Calculated properties

Within DFT (r2SCAN), a (001)-oriented surface of TiTa2Ge3Si3 (C2) (t_film = 20.0 Å) is found to have a mean nearest-neighbor separation of 2.595 Å, a slab thickness d between the centres of the outermost atoms of 18.10 Å and a minimum interatomic distance of 2.524 Å.
Neutral Te(i) in ZrPtSe2Te2 (P-3m1) (periodic cell with 24 atoms) was studied in r²SCAN+rVV10, where its greatest distance moved by any host atom equals 0.361 Å.